| compound | case | theory | remark | binding-energy shift ΔE_B of the C 1s level relative to C with 2 H, C and Al as neighbors in gaseous Et3Al [eV] | initial-state part of the C 1s shift (relative to C bonded to 2 H, C and Al in gaseous AlEt3) [eV] | final-state (screening) part of the C 1s shift (relative to C bonded to 2 H, C and Al in gaseous AlEt3) [eV] |
|---|---|---|---|---|---|---|
| amorphous SiO2 with a surface OH density of 4.1 nm⁻² | C atom (in C2H5Al; bonded to 2 H, C and Al) of the adsorbed product of the step O-H* + O-AlEt2* → (O)2AlEt* + C2H6 (earlier: AlEt3 monomer binds at O-H and loses Et as C2H6), coverage 0.69 per nm² | r2SCAN ΔSCF on r2SCAN+rVV10 geometries | not checked against measurements; one small patch, and a learned potential made the glass; the surface is metastable, as it has a lower form; the product may have lower forms | 0.71 | 1.10 | -0.39 |